| formula | space group | system | method | computed E$_{gap}$ [eV] |
|---|---|---|---|---|
| TiZrHf$_2$Si$_4$ | Pm | uniaxial strain ε = -4.5% along [100] | DFT-LDA | 0.0 |
| SnHfS3Te | P3m1 | on the lattice of SnPtS3Te | r2SCAN-L | 0.0 |
| RhFe$_4$Nb | F$\bar{4}$3m | up-up-down-down magnetic structure | GGA-PBEsol | 0.0 |
| Pt$_4$S | P$\bar{4}$2$_1$c | under 10 GPa | r2SCAN meta-GGA | 0.0 |